First-principles data

Within DFT-PBE, a (110)-oriented β-lithium antimonide surface (11.5 Å film) is found to have an electron affinity of 3.07 eV. When Li3Sb (hexagonal, P63/mmc) is measured, the electron affinity is 2.9 eV (n-type).